Simulation summary

Q: What does r2SCAN+rVV10 give for ilmenite-type calcium stannate (0001) on top of barium nickelate (10-10)?
A: The work of separation W_sep is 1.38 J m-2, the minimum interfacial distance is 2.30 Å and the interface dipole Δ is 0.593 eV.

Q: What does r2SCAN+rVV10 give for I4/mmm K2HgO2(101) on P42/mnm TiO2(100)?
A: The work of separation W_sep is 0.335 J m-2, the minimum interfacial distance is 2.85 Å and the interface dipole Δ is -2.15 eV.

Task: estimate the r2SCAN+rVV10 result for silver zinc tin sulfide (001) on top of AlInN2 (010) [wurtzite (10-10)].
Answer: work of separation W_sep 1.06 J m-2, minimum interfacial distance 2.14 Å and interface dipole Δ 0.0306 eV

Task: estimate the r2SCAN+rVV10 result for copper (001) on a rock salt-type zirconium nitride (001) substrate.
Answer: work of separation W_sep 2.37 J m-2, min(W_sep, 2γ_metal) 2.37 J m-2, wetting angle 80.0 deg and equilibrium interfacial distance d0 2.34 Å